Computed values

When intermetallic Hf2Zr7 [P-62m, hexagonal] is calculated with PET-OMat-S (machine-learned potential), the cell volume per atom is 23.1 Å^3/atom.
We ran r2SCAN meta-GGA on a neutral O interstitial in YCuAl2 [C2/m] (36-atom cell) and found that its density of electronic states g(E) within roughly 0.4 eV on either side of the Fermi level is 0.443 states/eV per atom.
When Ta3Mo [P4/nmm] is calculated with DFT-LDA (remark: doubtful: it includes the strain energy of another functional's geometry), the formation energy from the elements is -0.09 eV/atom.
When a N-for-O substitution (N_O) (6-fold site) in calcium tantalum oxide (Ca6TaO8) [I4/mmm, tetragonal] (on 1 of 16 sublattice sites) is calculated with DFT (PBEsol), the substitution energy is 2.81 eV.
We ran HSE06 hybrid DFT on P substituting for S (site 2 of 2) in Cu2HgSnS3Te [Cm] (1 in 12) and found that its density of electronic states g(E) within roughly 0.4 eV on either side of the Fermi level is 0.236 states/eV per atom.
When the (100) surface of barium calcium antimonide (BaCaSb) [P4/nmm, tetragonal] (12.3 Å thick layer) is calculated with r²SCAN+D3(BJ)+SOC, the surface energy per unit area is 0.55 J/m^2.
When intermetallic BaPt2InSn [P21/m, monoclinic] is calculated with r2SCAN meta-GGA, the closest atom–atom distance is 2.700 angstrom.
We ran DFT-LDA on a neutral Ti-site vacancy (V_Ti) (next to 1 C, 2 N and 3 O) in Ti6CN2O3 [P-1, triclinic] (supercell size: 36 atoms) and found that its density of electronic states g(E) within roughly 0.4 eV on either side of the Fermi level is 0.389 states/eV per atom.
When Te3As4 [R-3m] is calculated with HSE06+D3(BJ) (remark: doubtful), the density of electronic states g(E) within roughly 0.4 eV on either side of the Fermi level is 0.172 states/eV per atom.
We ran DFT (PBEsol) on the (001) surface of barium iridium arsenide (BaIrAs2) [Cmcm, orthorhombic] (9.0 Å thick layer) and found that its density of electronic states g(E) within roughly 0.2 eV on either side of the Fermi level is 0.590 states/eV per atom.
We ran DFT (PBEsol) on intermetallic Fe2PtPd(110) surface [P4/mmm, tetragonal] (5.7 Å thick layer) and found that its net magnetization is 1.73 Bohr magnetons per atom.
When In substituting for Ta in rock-salt TaC [Fm-3m] (1 in 27) is calculated with DFT (PBEsol), the substitution energy is 5.09 eV.
When a Ti-for-Si substitution (Ti_Si) in ilmenite-type zinc metasilicate (on 1 of 8 sublattice sites) is calculated with PBEsol+DMFT, the maximum PM-phase persistent d-shell moment is 0.000 Bohr magnetons and the maximum instantaneous local moment of a d shell is 1.161 Bohr magnetons.
We ran DFT-LDA on ScLa2Te2S2(100) surface [I4/mmm, tetragonal] (7.2 Å thick layer) (remark: doubtful: it includes the strain energy of another functional's geometry) and found that its surface energy per unit area is 0.70 J/m^2.
We ran rev-vdW-DF2 on Zr2N2AtI [C2/c] and found that its cell volume per atom is 24.9 Å^3/atom.
When Sb substituting for Zn (site 3 of 3) in CdZn6S7 [C2] (1 in 12) is calculated with r2SCAN meta-GGA (remark: doubtful), the calculated widest DOS gap near the Fermi level EF is 0.837 eV and the calculated energy gap between occupied and unoccupied states is 0.000 eV.